Computed values

formula  symmetry  method  electronic density of states near the Fermi level (within about 0.4 eV) [states/eV per atom]
Au<sub>2</sub>Cu<sub>3</sub>InSn<sub>6</sub> intermetallic  R-3, no. 148  PBEsol  0.382